4H-SiC in P63mc, Rh on Si's site, 4H polytype, charge +1, on the Si site with 4 C at 1.89 to 1.90 Å | DFT (r2SCAN) (remark: such values missed their lab check) | initial-state C 1s BE shift vs. pristine bulk (one atom at 2.0 Å from the defect center, lower-valued of 2 distinct environments there): 1.25 eV | carbon 1s initial-state chemical shift in binding energy, referenced to the perfect lattice and averaged over the 3 atoms in the higher-valued of 2 distinct sets lying 2.0 Å from the centre of the defect: 1.34 eV | initial-state chemical shift of the carbon 1s binding energy for one atom 3.6 Å from the centre of the defect, referenced to the perfect lattice: 0.39 eV | initial-state chemical shift of the C 1s binding energy with respect to the defect-free host, averaged over 2 atoms located 4.7 Å from the center of the defect: 0.41 eV
C in Fd-3m, cubic, C–Sn complex (C_{i}–Sn_{C}), charge -2 | DFT (r2SCAN) (remark: such values missed their lab check; one k-point can split like atoms by about 0.3 eV) | initial-state chemical shift of the carbon 1s binding energy, referenced to the perfect lattice, for the atom with the higher value of 2 distinct kinds lying 2.6 Å from the centre of the defect: -2.93 eV | initial-state C 1s BE shift vs. pristine bulk (one atom at 3.0 Å from the defect center, lower-valued of 2 distinct environments there): -3.01 eV | initial-state chemical shift of the carbon 1s binding energy, referenced to the perfect lattice, for the atom with the higher value of 2 distinct kinds lying 3.0 Å from the centre of the defect: -1.68 eV | initial-state chemical shift of the C 1s binding energy with respect to the defect-free host, averaged over 2 atoms located 3.1 Å from the center of the defect: -1.73 eV | initial-state chemical shift of the carbon 1s binding energy for one atom 3.6 Å from the centre of the defect, referenced to the perfect lattice: -1.29 eV